Simulation summary

Si2ON2 (space group Cmc21), Ag on Si's site by DD-RSH-CAM (remark: the carriers may be the host's own; a charge may not be stable) -> lower limit of the stable charge states -5 e